Simulation summary

- monoclinic MgGa2Al2 [C2/c, no. 15]: r2SCAN EFG Vzz (Mg) 0.39 ×10²¹ V/m², (Vxx − Vyy)/Vzz at the Mg site 0.34, absolute value of the nuclear quadrupole coupling constant of magnesium 1.85 MHz, frequency of the uppermost Mg NQR line 0.544 MHz, EFG Vzz (Al) -0.60 ×10²¹ V/m², (Vxx − Vyy)/Vzz at the Al site 0.45
- rhombohedral BaZn3V2O8(OH)2 [R-3m, no. 166]: r2SCAN absolute value of the nuclear quadrupole coupling constant of zinc 25.6 MHz, frequency of the uppermost Zn NQR line 7.60 MHz, EFG Vzz (V) -0.35 ×10²¹ V/m², (Vxx − Vyy)/Vzz at the V site 0.00, absolute value of the nuclear quadrupole coupling constant of vanadium 0.442 MHz, frequency of the uppermost V NQR line 0.095 MHz